C15 CePt2: theory against experiment

Lattice constant a: calculated: hybrid DFT (HSE06) 7.761 Å; PBE0 7.767 Å; RPBE 7.827 Å; DFT (PBE) 7.767 Å; rev-vdW-DF2 7.722 Å; revPBE+D3 7.64 Å; r2SCANh 7.761 Å; DFT (r2SCAN) 7.761 Å; r2SCAN+D3 7.718 Å; DFT (LDA) 7.596 Å; r2SCAN+D4 7.737 Å; LAK 7.892 Å; PBE+D3 7.678 Å; DFT (PBEsol) 7.646 Å | measured: 7.723 Å (C15 Cu2Mg type); 7.71 Å (Cu2Mg type (C15))